Q: What does HSE06+D3(BJ) give for BiSbSSe2 (P3m1)?
A: The volume is 26.0 Å³/atom.

Task: estimate the optB88-vdW result for MgZrCo (Cmcm).
Answer: volume 18.4 Å³/atom